| Formula | System | Functional | Remark | Result |
|---|---|---|---|---|
| AlMeCl2 adsorbed on amorphous SiO2 with 4.1 OH per nm² | coverage 0.69 per nm², intact | RPBE-D3//r2SCAN+rVV10 | the same calculation in r2SCAN+rVV10 missed its lab check; one small patch, and a learned potential made the glass; counts from the monomer, though the vapour can be largely dimers; the surface is metastable, as it has a lower form | adsorption energy (negative if bound) -1.42 eV |
| Co(CO)3(NO) adsorbed on hydroxylated monoclinic ZrO2(-111) with 4.5 × 10¹⁴ bridging OH per cm² | coverage 0.75 per nm², intact | RPBE-D3//r2SCAN+rVV10 | not checked against measurements | adsorption energy (negative if bound) -0.42 eV |
| BuNH2 adsorbed on W(110), with half a layer of O in threefold hollows (2×1) | coverage 0.88 per nm², intact | vdW-DF2 | not checked against measurements | adsorption energy (negative if bound) -1.16 eV |
| CH3NC(CH3)NCH2 adsorbed on the Co (0001) facet | - | r2SCAN+rVV10//rev-vdW-DF2 | the same calculation in rev-vdW-DF2 missed its lab check | adsorption energy (negative if bound) -2.63 eV; formation energy (against CH4(g), NH3(g) and H2(g)) 4.29 eV |
| Ti(OiPr)4 adsorbed on fluorinated wurtzite ZnO(10-10), with 11.9 F per nm² | coverage 0.50 per nm², intact | HSE06-D3//r2SCAN+rVV10 | not checked against measurements; the surface is metastable, as it has a lower form; a bond of the surface opens | adsorption energy (negative if bound) -2.20 eV |
| clean alpha-phase Al2O3(0001) substrate after SiF4 adsorption | coverage 0.73 per nm², intact | rev-vdW-DF2//r2SCAN+rVV10 | not checked against measurements; partly dissociated, with a bond stretched by over 18%; a bond of the surface opens | adsorption energy (negative if bound) -2.01 eV |
| Ru(tmm)(CO)3 adsorbed on Ru(0001) precovered with 1.9 tmm per nm² | 1.59 nm² cell, tmm: trimethylenemethane | optB88-vdW//rev-vdW-DF2 | the same calculation in rev-vdW-DF2 missed its lab check on clean surfaces | adsorption energy (negative if bound) -3.03 eV |
| CH3/CoSi2(111) adsorption system, bare substrate with Si-Co-Si trilayer termination | coverage 0.91 per nm², intact | vdW-DF2 | not checked against measurements | adsorption energy (negative if bound) -2.08 eV |
| SiClI3 adspecies on the Si-terminated (011) surface of PtSi (cell axes b < a < c) | - | optB88-vdW//rev-vdW-DF2 | the same calculation in rev-vdW-DF2 missed its lab check; a pose with a barely broken bond is lower; some starts fell apart, so it may be short-lived | adsorption energy (negative if bound) -0.84 eV; formation energy (against HCl(g), SiH4(g), HI(g) and H2(g)) -3.67 eV |
| Hf(OMe)4 adsorbed on Si(100)-(2×1), with one H on each dimer atom | coverage 0.85 per nm², intact | rev-vdW-DF2//r2SCAN+rVV10 | not checked against measurements; counts from the monomer, though the vapour can be largely dimers | adsorption energy (negative if bound) -0.44 eV |
| SiMe2(NMe2)2 adsorbed on bare cubic TaN(100), distorted | coverage 0.65 per nm², intact | r2SCAN+rVV10 | this method missed its lab check; partly dissociated, with a bond stretched by over 18%; the thin slab distorts; the surface is metastable, as it has a lower form | adsorption energy (negative if bound) -2.51 eV |
| Sn(OtBu)4 adsorbed on bare Cu(111) | coverage 0.67 per nm², intact | r2SCAN+rVV10 | this method missed its lab check; partly dissociated, with a bond stretched by over 18%; at best metastable, as a reacted form is lower in r2SCAN+rVV10 | adsorption energy (negative if bound) -2.29 eV |